Calculated properties

Calculations on Bi₂Au₃Na₂Rb (R-3m) with r²SCAN+rVV10 yield a volume of 27 Å³ per atom.
Calculations on BeZn₂MgO₄ (I-42m) with derived from HSE06, and from the study of doping limits (r²SCAN, against HSE06's band edges) yield a span between the two doping limits of 3.92 eV.
With r2SCAN meta-GGA, we obtain for the (131) surface of Fe13Ge2 (P-1) a work function of 4.7 eV.
Calculations on a neutral oxygen-site vacancy in scheelite-type MoCaO₄ (I4₁/a) with HSE06 hybrid DFT yield a change of the net moment by a vacancy of 0.00 μB.
With r2SCAN meta-GGA, we obtain for a neutral La vacancy in La2GaSe (Cmcm) a change of the net moment by a vacancy of 0.00 μB.
Calculations on NiLaSb (P6₃/mmc) with r2SCAN meta-GGA yield a shear modulus of 34 GPa and a Young's modulus of 91 GPa.
Calculations on Ti₁₀O₁₃ (C2/m) with DFT (PBEsol) yield a formation energy of -2.9 eV per atom.
With r2SCAN meta-GGA, we obtain for the InCuDy (20-21) surface (P-62m) a surface energy of 1.3 J/m².
With r2SCAN meta-GGA, we obtain for a cobalt interstitial in W₅N₆ (P6₃/mcm) a binding energy of one added Co atom of -1.78 eV, a volume that one added Co atom takes up of 3.6 Å³ and a change of the cell's net moment with one Co atom added of 2 μB.
With r2SCAN meta-GGA, we obtain for Hg₂BaNa₂O₄ (P4/nbm) a calculated band gap of 2.2 eV.
Calculations on Hf2Nb2C3 (R-3m) with r2SCAN meta-GGA yield a bulk modulus of 238 GPa.
Calculations on the InCd₂Cu₂ (01-11) surface (P-3m1) with r2SCAN meta-GGA yield a surface energy of 0.8 J/m².